Simulation summary

- aqueous conversion of [Hf(C2O4)2(OH)2(H2O)]²⁻ (pentagonal bipyramidal, singlet, ligand bound by 4 carboxyl O) to [Hf(C2O4)2(OH)2(H2O)2]²⁻ (dodecahedral, singlet, ligand bound by 4 carboxyl O), balanced by liquid water; ligand, in any protonation state: oxalate: ωB97M-V/SMD//B3LYP-D4 with no outer waters (remark: not checked against measurements) standard Gibbs energy change at 25 °C 24.8 kJ/mol
- one H2 molecule on free-standing pristine monolayer 1H-MoS2: RPBE-D3(0) on r2SCAN+rVV10 geometries (remark: r2SCAN+rVV10 missed its lab check on the few such cases measured; assumes that the spin changes freely; the gas bonds to the opening on its way, and may stay there; the molecule splits and forms again on the way; partly strain, at r2SCAN+rVV10's lattice constant) barrier to pass through the sheet from its physisorption well 4.39 eV
- rutile TiO₂ [P4₂/mnm, tetragonal], nickel at the titanium position, total spin moment of 1 μB in the +1 charge state and 0 μB in the 0 charge state: HISS (remark: one charge is never the lowest (negative U); the spin is unsure; the same atoms are lower as another defect; depends on the cell's size; the host itself traps this carrier about as well; this method missed its lab check) transition level above valence band (+1/0) 0.87 eV, transition level below conduction band (+1/0) 3.28 eV
- reaction H2* → 2 H* on Ni-terminated δ-Ni2Si(100) (axes b < a < c) precovered with 5.7 Cl per nm², cell cross-section 1.05 nm^2: optB88-vdW//rev-vdW-DF2 (remark: not checked against measurements) reaction energy (each species adsorbed separately) 0.03 eV